Calculated properties

Within DFT-r2SCAN, BaSr4Mg in P4/mmm, tetragonal is found to have a real dielectric function ε1(633 nm) of -7.1 and an imaginary part of the dielectric function at 633 nm of 7.3.